First-principles data

With rev-vdW-DF2, we obtain for tetragonal mercury(II) bromide (HgBr₂) (P4₂/nmc, No. 137) (under biaxial strain of -2% in the (001) plane) a strain energy of 1.443 meV/atom and an average in-plane stress (tensile positive) of -0.344 GPa. With PET-OMat-S (machine-learned potential), we obtain for rhombohedral Co₄CrFeGe₂ (R3̄m, No. 166) (biaxially strained by +2% in the (0001) plane, cell otherwise fixed) a strain energy of 12.26 meV/atom and an average in-plane stress (tensile positive) of 7.908 GPa.